Computed values

a PdNiGe2(100) slab (Pmn21) (8.8 Å thick film) was studied in PBE, where its work function equals 4.59 eV.

Within PBEsol, the (001) surface of potassium thioantimonate (K3SbS4) (I-43m) (7.7 Å thick film) is found to have an electron affinity of 3.59 eV.

Within PBEsol, Rb2SnBr4Cl2 (I4/mmm) is found to have a mean electron mass of 0.36 m_e.

an In2GaAs3(100) slab (Imm2) (8.4 Å thick film) was studied in PW91, where its ionization energy equals 4.95 eV.

Within WC, CuPt-ordered InSb0.5As0.5 is found to have a volume of 32.0 Å³/atom.

a Mg4Zn3O7(100) slab (C2/m) (9.5 Å thick film) was studied in HSE06@PBE, where its ionization energy equals 5.72 eV.

CoNiGeSi (Pmc21) was studied in SevenNet-l3i5 (machine-learned potential), where its bulk modulus equals 167 GPa.

Within PBEsol, Zr4C3N (R-3m) is found to have a lattice constant a of 3.288 Å and a lattice constant c of 32.15 Å.